Simulation summary

PET-OMat-S (machine-learned potential) gives Tl3AsSeS2 [Cm] (remark: doubtful: the cell and its end members may not have kept one structure) an energy of mixing ΔE_mix (reference states: Tl3AsSe3 and Tl3AsS3, both in space group R3m) of -0.193 meV/atom.